* trigonal Cm₂O₂S in P3̄m1: DFT (r2SCAN) ⟨V_Bader⟩(Cm) 17.9 Å3, mean O Bader volume 13.7 Å3, mean S Bader volume 26.2 Å3
* monoclinic Os₃PuK₂O₁₂ in C2: DFT (r2SCAN) mean K Bader volume 23.3 Å3, mean Pu Bader volume 15.1 Å3, mean Os Bader volume 10.1 Å3, mean O Bader volume 14.7 Å3
* KCdVBr6 in C2/c: r2SCAN+U+rVV10 mean K Bader volume 21.9 Å3, mean Cd Bader volume 17.0 Å3, mean V Bader volume 10.4 Å3, mean Br Bader volume 38.5 Å3
* K2BiAlTe4 in I-42m: r2SCAN+rVV10 mean K Bader volume 22.0 Å3, mean Bi Bader volume 30.6 Å3, mean Al Bader volume 8.6 Å3, mean Te Bader volume 48.1 Å3